{"formula": "YbOCl", "sg": "R3̄m, no. 166", "case": "under 4 GPa pressure", "xc": "HSE06+D3(BJ)", "atomic volume [Å^3/atom]": 16.8}
{"formula": "Ba₆InGaO₁₀", "sg": "I4̄2m, no. 121", "case": "(001) in-plane biaxial strain of -1.5%", "xc": "r²SCAN+D3(BJ)", "atomic volume [Å^3/atom]": 17.2}